Calculated properties

We ran r2SCAN meta-GGA on hexagonal Ti2AlN [P63/mmc] (Mn+1AXn (MAX) phase, pulled along [0001], remaining stress components fully relaxed) and found that its length of the most stretched Ti–Al bond at 12.5% tensile strain is 3.095 angstrom, its length of the most stretched Ti–Al bond at 15% tensile strain is 3.159 angstrom, its length of the most stretched Ti–Al bond at 17.5% tensile strain is 3.227 angstrom, its length of the most stretched Ti–Al bond at 20% tensile strain is 3.298 angstrom, its length of the most stretched Ti–Al bond at 22.5% tensile strain is 3.373 angstrom and its length of the most stretched Ti–Al bond at 25% tensile strain is 3.449 angstrom.
We ran r2SCAN meta-GGA on tetragonal titanium monoaluminide [P4/mmm] (L1_0 structure, uniaxial strain normal to (001), lateral lattice fixed) (remark: run without spin, though a magnetic state lies lower at the highest stress; past the first instability in r2SCAN) and found that its length of the most stretched Ti–Al bond at 24% tensile strain is 3.208 angstrom, its length of the most stretched Ti–Al bond at 27% tensile strain is 3.256 angstrom, its length of the most stretched Ti–Al bond at 30% tensile strain is 3.305 angstrom, its length of the most stretched Ti–Al bond at 33% tensile strain is 3.354 angstrom, its length of the most stretched Ti–Al bond at 36% tensile strain is 3.403 angstrom and its length of the most stretched Ti–Al bond at 39% tensile strain is 3.453 angstrom.